Calculated properties

LDA predicts that diamond-cubic Ge in No. 227 has an electronic density of states near the Fermi level (within about 0.2 eV) of 0.016 states/eV per atom and a ΔE relative to the 2H diamond structure of -17.05 meV/atom. r2SCAN gives HfNb<sub>2</sub>CN<sub>2</sub> in No. 164 an electronic density of states near the Fermi level (within about 0.2 eV) of 0.355 states/eV per atom, a Voigt–Reuss–Hill shear modulus of 167.9 GPa, an E<sub>Hill</sub> of 419.3 GPa, an elastic stiffness c11 of 484.4 GPa, an elastic stiffness c12 of 134.7 GPa and an elastic stiffness c13 of 200.4 GPa. PBEsol gives niccolite (NiAs) (under an applied pressure of 5 GPa) an electronic density of states near the Fermi level (within about 0.2 eV) of 0.532 states/eV per atom, an orientationally averaged unscreened plasma frequency of 6.614 eV, an in-plane Drude plasma frequency of 6.559 eV, a free-carrier plasma energy in the c direction of 6.723 eV, a bulk resistivity × MFP, directional mean of 8.177 10⁻¹⁶ Ω m² and a resistivity–mean free path product in the basal plane of 8.452 10⁻¹⁶ Ω m². PBE predicts that Ta<sub>3</sub>Ni in No. 221 has an electronic density of states near the Fermi level (within about 0.2 eV) of 1.206 states/eV per atom and a mean magnitude of the group velocity on the Fermi surface of 3.411 10⁵ m/s. LDA gives CaNi<sub>2</sub>P<sub>2</sub> in No. 139 an electronic density of states near the Fermi level (within about 0.2 eV) of 0.422 states/eV per atom. PBEsol predicts that CdGeN<sub>2</sub> in No. 160 has an electronic density of states near the Fermi level (within about 0.2 eV) of 0.139 states/eV per atom, a Voigt–Reuss–Hill shear modulus of 45.81 GPa, an E<sub>Hill</sub> of 123.0 GPa, an elastic stiffness c11 of 176.1 GPa, an elastic stiffness c12 of 91.48 GPa and an elastic stiffness c13 of 91.78 GPa. LDA predicts that L21 ZrCu<sub>2</sub>In has an electronic density of states near the Fermi level (within about 0.2 eV) of 0.318 states/eV per atom and a mean magnitude of the group velocity on the Fermi surface of 7.067 10⁵ m/s. PBE predicts that MAX-phase Ti<sub>2</sub>CGe (biaxially strained by +2% in the (0001) plane) has an electronic density of states near the Fermi level (within about 0.2 eV) of 0.407 states/eV per atom. PBEsol+SOC gives rutile-type IrO<sub>2</sub> (under an applied pressure of 1.5 GPa) an electronic density of states near the Fermi level (within about 0.2 eV) of 0.449 states/eV per atom. PBEsol gives NaAg2 in Fd-3m an electronic density of states near the Fermi level (within about 0.2 eV) of 0.275 states/eV per atom, an orientationally averaged unscreened plasma frequency of 6.028 eV and a bulk resistivity × MFP, directional mean of 13.78 10⁻¹⁶ Ω m². r2SCAN gives AlCu in No. 166 an electronic density of states near the Fermi level (within about 0.2 eV) of 0.295 states/eV per atom, a mean magnitude of the group velocity on the Fermi surface of 9.574 10⁵ m/s, an orientationally averaged unscreened plasma frequency of 8.170 eV, an in-plane Drude plasma frequency of 8.562 eV, a free-carrier plasma energy in the c direction of 7.324 eV and a bulk resistivity × MFP, directional mean of 7.981 10⁻¹⁶ Ω m². r2SCAN predicts that ZrTaC<sub>2</sub> in No. 123 has an electronic density of states near the Fermi level (within about 0.2 eV) of 0.269 states/eV per atom and a mean magnitude of the group velocity on the Fermi surface of 7.945 10⁵ m/s.